Computed values

According to transition-state theory on r²SCAN+rVV10, the reaction OctPO3H2 → C8H18O3P* + H* (by O-H scission, opening one of the surface's Si-O bonds; OctPO3H2 = octylphosphonic acid) on amorphous SiO2 film surface with an areal OH density of 4.1/nm² (2.90 nm² supercell, gas pressure 10 Pa) (remark: this method missed its lab check on sticking probabilities; a lower path may exist; one patch of a glass that a learned potential made; the product can fall back, so it assumes a further step that takes 1 s; the slab has a lower form) has a log10 of the site-normalised net rate (s⁻¹) at 150 °C, parallel reactions not considered of 1.4, a log10 of the site-normalised net rate (s⁻¹) at 250 °C, parallel reactions not considered of 0.3, a log10 of the site-normalised net rate (s⁻¹) at 350 °C, parallel reactions not considered of -2.5 and a log10 of the site-normalised net rate (s⁻¹) at 450 °C, parallel reactions not considered of -4.6.
At the transition-state theory on ωB97M-V//r²SCAN+rVV10 level, the reaction Mo(CO)6 → MoC6O6(NH2)* (in which the surface's Si-N bond parts, with what it took from the surface in brackets) at a full inhibitor layer of methanesulfonic acid (bound by MeSO3H + NH2* → CH3SO3* + NH3; 3.4 per nm²) on amorphous Si3N4 with 4.3 NH2 and 4.3 NH per nm² (1.16 nm² cell, gas at 10 Pa) (remark: not checked against measurements; an unconfirmed saddle; its edge-sharing tetrahedra may be unusually reactive; one patch of a glass that a learned potential made; the product can fall back, so it assumes a further step that takes 1 s; the slab has a lower form; with estimated vibrations) shows a log10 of the site-normalised net rate (s⁻¹) at 150 °C, parallel reactions not considered of -23.0, a log10 of the site-normalised net rate (s⁻¹) at 250 °C, parallel reactions not considered of -18.7 and a log10 of the site-normalised net rate (s⁻¹) at 350 °C, parallel reactions not considered of -16.3.
According to transition-state theory on r²SCAN+rVV10, the reaction [C3H8N]* + HfCp(NMe2)3 → NMe2* + [C3H8N]Hf(C5H5)(NMe2)2* (HfCp(NMe2)3 = (cyclopentadienyl)tris(dimethylamido)hafnium) at a full inhibitor layer of trimethylamine (bound by NMe3 → C3H8N* + ½ H2; 3.2 per nm²) on bare Ru(0001) surface (1.57 nm² supercell, gas pressure 10 Pa) (remark: not checked against measurements; an unconfirmed saddle; the product can fall back, so it assumes a further step that takes 1 s; with estimated vibrations) has a log10 of the site-normalised net rate (s⁻¹) at 150 °C, parallel reactions not considered of -26.1, a log10 of the site-normalised net rate (s⁻¹) at 250 °C, parallel reactions not considered of -25.0 and a log10 of the site-normalised net rate (s⁻¹) at 350 °C, parallel reactions not considered of -24.3.
According to transition-state theory on HSE06-D3(BJ)//r²SCAN+rVV10, the reaction O-H* + MoOCl4 → O-MoOCl3* + HCl at a full inhibitor layer of aniline (bound by aniline + OH* → C6H6N* + H2O; 4.5 per nm²), less one molecule per cell, on amorphous Al2O3 film surface with an areal OH density of 7.2/nm² (1.11 nm² supercell, gas pressure 10 Pa) (remark: not checked against measurements; from a constrained structure, not a true saddle; one patch of a glass that a learned potential made; the slab has a lower form; the true top may be higher; with estimated vibrations) has a log10 of the site-normalised net rate (s⁻¹) at 250 °C, parallel reactions not considered of -5.3, a log10 of the site-normalised net rate (s⁻¹) at 400 °C, parallel reactions not considered of -4.0 and a log10 of the site-normalised net rate (s⁻¹) at 550 °C, parallel reactions not considered of -3.3.